Simulation summary

We ran r²SCAN on Hf$_2$NbSb$_2$ (I4/mmm) and found that its formation energy is -0.49 eV/atom.

In experiments on Na2Si2O5 (natrosilite (β), P21/c), the density is 2.48 g/cm³ (measured specific gravity). We ran r²SCAN on sodium disilicate (Pbam) and found that its density is 2.68 g/cm³, its energy above competing phases is 108 meV/atom and its cohesive energy is 5.47 eV/atom.

We ran r²SCAN on La2GaN3 (C2/c) and found that its bulk modulus is 132 GPa.

We ran r²SCAN on Co2Ni7 (P-31m) and found that its largest atomic moment is 1.99 μB, its magnetisation is 1.08 T, its size of the spin polarisation at Fermi level is 73 % and its lead of parallel spins over the best other order is 36 meV per magnetic atom.

When Mg$_5$Ta$_4$O$_{15}$ (P1) is calculated with r²SCAN, the formation energy is -3.07 eV/atom.

When Mg$_3$W$_2$O$_{10}$ (Pbcn) is calculated with r2SCAN+U, the shear modulus is 58 GPa and the Young's modulus is 153 GPa.

When Ba$_2$HoGaSe$_5$ (P$\bar{1}$) is calculated with HSE06, the energy of the cheapest swap of two unlike atoms is 1.51 eV.

When CsCaYTe$_3$ (P2$_1$/m) is calculated with r2SCAN+rVV10, the calculated band gap is 1.61 eV.

We ran r2SCAN+D4 on Mo$_4$S$_{35}$ (P$\bar{1}$) and found that its magnetic moment is 0.00 μB/atom.

We ran HSE06 on Ba3Ga3Ge2NbO14 (P321) and found that its calculated band gap is 5.05 eV.

We ran r²SCAN on Li4Cu2SbP (Pmn21) and found that its electronic permittivity by r2SCAN is 8.65.

When CsSc2S3 (P-3m1) is calculated with PBEsol, the formation energy is -1.85 eV/atom.

We ran HSE06 on Zn$_4$InAl$_5$S$_{12}$ (P1) and found that its calculated least direct gap is 4.16 eV, its calculated band gap with spin-orbit coupling is 4.01 eV, its density is 3.11 g/cm³ and its energy above competing phases is 26 meV/atom.

We ran HSE06 on NaCuSe (P4/nmm) and found that its calculated least direct gap is 1.22 eV.

When zinc titanium nitride (P3m1) is calculated with HSE06, the calculated band gap is 2.15 eV.

When the Pt$_3$Te(0001) surface (R$\bar{3}$) is calculated with r2SCAN+D4, the work function is 4.10 eV.